First-principles data

## bare molybdenum(110) versus amorphous SiO2, OH coverage 4.1 nm⁻², initial uptake of TaCl5 after the inhibitor aniline (100 Pa; a layer with a one-molecule gap in each cell wherever it stays), 10 Pa precursor partial pressure
transition-state theory on r2SCAN+rVV10 (no better than guessing on published processes) results
remark: this method missed its lab check on sticking probabilities; first steps on ideal surfaces, not a film's selectivity; one patch of a glass that a learned potential made; the slab has a lower form; this approach missed its lab check on selectivity; uptake on Mo(110) may be too high
log10 of the uptake rate on Mo(110) over that on SiO2 (250 °C): 0.0
log10 of the uptake rate on Mo(110) over that on SiO2 (400 °C): 0.2
log10 of the uptake rate on Mo(110) over that on SiO2 (550 °C): 0.4